Task: estimate the GGA-PBEsol result for tetragonal TiCo3Al2 in P4/mmm.
Answer: bulk modulus 192 GPa